Q: What does HSEsol give for neutral antisite Te on the In sublattice (TeIn) (next to 3 S and 3 Te) in Ga₂In₂STe₃ [R3m] (32-atom host supercell)?
A: The electronic DOS in a window of about ±0.4 eV centered on the Fermi energy is 0.334 states/eV per atom.

Q: What does DFT-LDA give for Cu on the Zr site (CuZr) in AlB2-type ZrB₂ (dopant: Cu, 12.5%)?
A: The electronic DOS in a window of about ±0.4 eV centered on the Fermi energy is 0.174 states/eV per atom.

Task: estimate the MS1 result for neutral antisite Hg on the Rh sublattice (HgRh) in Hg₂Rh [P4/mmm] (24-atom host supercell).
Answer: electronic DOS in a window of about ±0.4 eV centered on the Fermi energy 0.383 states/eV per atom

Q: What does HSE06 hybrid DFT give for C on the N site (CN) (site 4 of 7) in TiZr₂Hf₄N₇ [R3m] (dopant: C, 4.76%)?
A: The electronic DOS in a window of about ±0.4 eV centered on the Fermi energy is 0.261 states/eV per atom.